Simulation summary

With DD-r2SCANH, we obtain for In_Al× (site 4 of 4) in ordered In0.2Al0.8P0.8Sb0.2 (R3m) (calculated in a cell of 40 atoms) a theoretical maximum gap around the Fermi energy of 1.165 eV and a theoretical HOMO-LUMO energy gap ΔEHL of 1.165 eV.
With HSE, we obtain for Re_Ge in half-Heusler TiPtGe (F-43m) (1 out of 8) a theoretical maximum gap around the Fermi energy of 0.431 eV, a theoretical HOMO-LUMO energy gap ΔEHL of 0.000 eV, a M_tot per cell of 1 μ_B and a largest local magnetic moment (spin contribution) of 0.663 μ_B.
Calculations on I substituting for Se in a sheet of Sn2S3Se (1 in 6) with GGA-PBEsol yield a theoretical maximum gap around the Fermi energy of 1.099 eV and a theoretical HOMO-LUMO energy gap ΔEHL of 0.000 eV.
With GGA-PBEsol, we obtain for Sr_Pb (site 1 of 2) in red lead (Pbam) (1 out of 12) a theoretical maximum gap around the Fermi energy of 0.636 eV and a theoretical HOMO-LUMO energy gap ΔEHL of 0.000 eV. In the lab, undoped Pb3O4 (red lead, P42/mbc) shows a band gap of 2.14 eV.